DFT results

compound; symmetry; case; functional; mean outward shift of the defect site's first shell of neighbours [Å]; largest shift of a host atom [Å]
tetragonal Ti2AgIn; #99; Va_Ag^×, 32-atom supercell; DFT (LDA); -0.037; 0.111
tetragonal BaSr2Ti3O9; #123; Ba_Sr^×, 30-atom supercell; DFT (PBEsol); 0.027; 0.049
rhombohedral InSbTe3; #160; Te_In^×, 35-atom supercell; PBE+D3(BJ); 0.049; 0.079
trigonal ordered In0.125Ga0.875N; #156; Va_N^× (site 3 of 8), 48-atom supercell; DFT (LDA); -0.058; 0.117
cubic Ti3Sn; #221; Ti_Sn^×, 32-atom supercell; DFT (PBEsol); -0.075; 0.075
trigonal ordered Hg0.5Zn0.5S; #156; Zn_Hg^×, 36-atom supercell; DFT (r2SCAN); -0.184; 0.234
rhombohedral PbSi4C5; #160; Va_Si^× (site 2 of 4), 30-atom supercell; DFT (PBE); 0.322; 0.372
tetragonal ordered InP0.25As0.75; #121; As_P^×, 32-atom supercell; DFT (PBE); 0.065; 0.065
rhombohedral Ti5CN4; #166; Va_N^× (site 1 of 2), 40-atom supercell; DFT (PBE); 0.062; 0.068
trigonal SnGe2SeTe2; #156; Va_Ge^× (3-fold site), 24-atom supercell; DFT (PBE); -0.007; 0.375
cubic NiTi2; #225; Ti_Ni^×, 24-atom supercell; DFT (PBE); 0.059; 0.059
hexagonal GeSb4Te7; P-3m1; neutral Te vacancy (site 1 of 4), 36-atom cell; rev-vdW-DF2; -0.159; 0.163
ZrCuSiAs; P4/nmm; neutral Zr-on-Si antisite, 32-atom cell; DFT (PBEsol); 0.099; 0.103
rhombohedral ordered GeS1.75Se0.25; #160; Va_S^× (site 2 of 3), 24-atom supercell; DFT (PBEsol); 0.085; 0.392
monoclinic MgZn2O3; #8; Va_O^× (site 2 of 6), 36-atom supercell; DFT (PBE); -0.116; 0.215
tetragonal Ag9InSnSb; #99; Va_Ag^× (next to 8 Ag, 2 In and 2 Sn), 24-atom supercell; DFT (PBE); -0.024; 0.090
trigonal CdHgZnS3; #156; Va_S^× (next to 3 Cd and 1 Hg), biaxial ε∥ = +2%, (0001) plane in the ordered lattice's basis, cell size 24 atoms; DFT (PBE); -0.219; 1.529
monoclinic LiNiP2O7; #5; Va_O^× (site 4 of 4), 33-atom supercell; DFT (r2SCAN); 0.879; 0.917
cubic ordered Al0.25Ga0.75As; #221; As_Al^×, 32-atom supercell; DFT (PBE); 0.029; 0.029
tetragonal perovskite PbVO3; -; Va_O^× (1-fold site), 30-atom supercell; DFT (PBEsol); 0.296; 0.296
HfZrSe2Te2; P-3m1; neutral Se vacancy, 24-atom cell; r2SCAN+D3(BJ); 0.101; 0.102
orthorhombic ordered Sn0.25Ge0.125Si0.625; #35; Va_Sn^×, 32-atom supercell; DFT (r2SCAN); -0.388; 0.620
trigonal ordered MoS1.25Se0.75; #156; Va_S^× (site 1 of 5), 36-atom supercell; rev-vdW-DF2; 0.001; 0.091
Lu3In2N5; C2/m; neutral N vacancy (site 3 of 3), 30-atom cell; DFT (LDA); -0.006; 0.127